Calculated properties

At the r2SCAN+SOC level, β-SrSi<sub>2</sub> (space group I4<sub>1</sub>/amd) shows a density of states within about 0.4 eV of the Fermi energy of 0.282 states/eV per atom.
At the rev-vdW-DF2 level, Pd<sub>6</sub>CuGa (space group P4/mmm) shows a density of states within about 0.4 eV of the Fermi energy of 0.902 states/eV per atom.
At the AM05 level, an iridium dopant on a cobalt site in V<sub>6</sub>RhCo (space group Pm-3) (1-in-4 replacement) shows a density of states within about 0.4 eV of the Fermi energy of 1.014 states/eV per atom.
According to SOGGA, Li substituting for Zn in Ir3CuZn4 (space group I4/mmm) (25% Li) has a density of states within about 0.4 eV of the Fermi energy of 0.592 states/eV per atom.
At the r2SCAN+SOC level, a neutral copper vacancy defect in Y<sub>2</sub>Ir<sub>4</sub>CuP<sub>3</sub> (space group P-4m2) (periodic cell with 40 atoms) shows a density of states within about 0.4 eV of the Fermi energy of 0.316 states/eV per atom.
According to LDA (VWN), HfPdTe<sub>4</sub> (space group P-3m1) (remark: doubtful) has a density of states within about 0.4 eV of the Fermi energy of 0.424 states/eV per atom.
According to r²SCAN, Ga substituting for Sn (site 1 of 4) in SnGe (space group R3m) (1 in 16) has a density of states within about 0.4 eV of the Fermi energy of 0.133 states/eV per atom.
According to mBEEF, a neutral Zr vacancy (site 1 of 2) in Zr6GaAl (space group P-6m2) (24-atom cell) has a density of states within about 0.4 eV of the Fermi energy of 0.923 states/eV per atom.
At the r²SCAN level, neutral indium on the aluminum site in Ti<sub>2</sub>Pd<sub>2</sub>Au<sub>2</sub>InAl (space group P-4m2) (periodic cell with 32 atoms) shows a density of states within about 0.4 eV of the Fermi energy of 0.545 states/eV per atom.
According to mBEEF, a neutral Ti vacancy in TiTa2Mo3 (space group P4/mmm) (24-atom cell) has a density of states within about 0.4 eV of the Fermi energy of 1.039 states/eV per atom.
At the HSE03 level, a neutral tungsten vacancy defect in V<sub>2</sub>WSi<sub>6</sub> (space group C222) (periodic cell with 36 atoms) shows a density of states within about 0.4 eV of the Fermi energy of 0.324 states/eV per atom.
According to r2SCAN+D3(BJ), Mg substituting for In (site 1 of 2) in CaIn6Sn (space group P4/mmm) (1 in 24) (remark: doubtful) has a density of states within about 0.4 eV of the Fermi energy of 0.403 states/eV per atom.
According to r2SCAN+rVV10+SOC, neutral germanium on the nickel site (13-fold site) in Ni<sub>2</sub>Ge (space group P-62m) (periodic cell with 27 atoms) has a density of states within about 0.4 eV of the Fermi energy of 0.298 states/eV per atom.
According to r²SCAN, a fluorine dopant on an oxygen site (site 2 of 4) in WTi<sub>2</sub>IrO<sub>8</sub> (space group Cmm2) (6.25% F-doped) has a density of states within about 0.4 eV of the Fermi energy of 0.328 states/eV per atom.
At the AM05 level, Pd substituting for Pt (next to 6 Ag and 6 Pt) in Pt7Ag2 (space group P-31m) (1 in 21) shows a density of states within about 0.4 eV of the Fermi energy of 1.115 states/eV per atom.
According to PBEsol, an aluminum dopant on a gallium site in Mg<sub>5</sub>Ga<sub>2</sub> (space group C2/c) (1-in-8 replacement) has a density of states within about 0.4 eV of the Fermi energy of 0.341 states/eV per atom.
At the HSE06 level, a neutral gold vacancy defect (site 3 of 3) in Ca<sub>6</sub>Au<sub>5</sub>Cu (space group Cmmm) (periodic cell with 36 atoms) shows a density of states within about 0.4 eV of the Fermi energy of 0.561 states/eV per atom.
According to PBEsol, neutral iridium on the chromium site in CrFeIr<sub>2</sub> (space group Pmm2) (periodic cell with 32 atoms) (remark: doubtful: the cells may be in different spin or electronic states, so their differences needn't come from the stated change) has a density of states within about 0.4 eV of the Fermi energy of 0.896 states/eV per atom.
According to HISS, Li substituting for Pd in PdAl2 (space group Fm-3m) (1 in 8) has a density of states within about 0.4 eV of the Fermi energy of 0.324 states/eV per atom.
At the r²SCAN level, a neutral Sn vacancy in NbNiSn (space group P63/mmc) (36-atom cell) shows a density of states within about 0.4 eV of the Fermi energy of 0.789 states/eV per atom.
According to HSE06, Hf<sub>2</sub>Nb<sub>2</sub>TiC<sub>5</sub> (space group R3m) has a density of states within about 0.4 eV of the Fermi energy of 0.232 states/eV per atom.
According to PBEsol, a germanium dopant on a gold site in auricupride (AuCu<sub>3</sub>) (1-in-8 replacement) has a density of states within about 0.4 eV of the Fermi energy of 0.301 states/eV per atom.
At the HSE06 level, SnGeTe<sub>2</sub> (space group Cmcm) shows a density of states within about 0.4 eV of the Fermi energy of 0.171 states/eV per atom.
According to r2SCAN+D3(BJ), a neutral Ga vacancy in LaGa2Ge2 (space group P-3m1) (30-atom cell) has a density of states within about 0.4 eV of the Fermi energy of 0.277 states/eV per atom.
According to optB88-vdW, C substituting for N (next to 3 Hf and 3 Mo) in HfZr2MoN4 (space group P3m1) (1 in 16) has a density of states within about 0.4 eV of the Fermi energy of 0.498 states/eV per atom.
At the optB88-vdW level, Sr4Au3Bi (space group I4/mmm) shows a density of states within about 0.4 eV of the Fermi energy of 0.498 states/eV per atom.
According to SOGGA, a neutral Rh vacancy (site 1 of 2) in Ta2Rh3 (space group Fdd2) (30-atom cell) has a density of states within about 0.4 eV of the Fermi energy of 0.689 states/eV per atom.
At the HSE12 level, a cadmium dopant on an indium site in Mg<sub>6</sub>RhIn<sub>2</sub> (space group P31m) (1-in-12 replacement) (remark: doubtful) shows a density of states within about 0.4 eV of the Fermi energy of 0.298 states/eV per atom.
According to r²SCAN, Li substituting for Ga in Ca2Cu3Ga2 (space group C2/m) (1 in 8) has a density of states within about 0.4 eV of the Fermi energy of 0.438 states/eV per atom.
At the r²SCAN level, In substituting for Mg (next to 1 Ir and 8 Mg) in Mg6Ir (space group Cmcm) (1 in 36) shows a density of states within about 0.4 eV of the Fermi energy of 0.416 states/eV per atom.
At the optB86b-vdW level, a lead dopant on a tantalum site in Ta<sub>2</sub>GaC MAX phase (space group P6<sub>3</sub>/mmc) (1-in-16 replacement) shows a density of states within about 0.4 eV of the Fermi energy of 0.383 states/eV per atom.
According to r2SCAN+SOC, a neutral bismuth vacancy defect in Ti<sub>5</sub>InBi<sub>2</sub> (space group C2/c) (periodic cell with 32 atoms) has a density of states within about 0.4 eV of the Fermi energy of 0.981 states/eV per atom.